Computed values

Q: What does r²SCAN+rVV10 give for the reaction B-C + H2 → B-H + H-C of one molecule with one B-C bond in Si$_{28}$B$_{24}$N$_{54}$C$_{8}$H$_{10}$ model of amorphous SiBCN with 8 at.% hydrogen (at one 1.64 Å bond picked for a low transition state, with the attacked B bonded to 1 N and 2 C, and the leaving C to 2 B and 2 Si at angles of 91°, 117° and 121° to the bond, with the molecule beside it, before it reacts) (remark: the glass is a bond-switching model)?
A: The B–C distance for the scissile bond (attacked to departing atom) is 1.64 angstrom, the r(B_attacked–H_mol) for the molecule's attacking atom is 5.02 angstrom, the interatomic distance between the reacting molecule's attacking H and the migrating H is 0.75 angstrom and the leaving C–transferred H separation is 5.34 angstrom.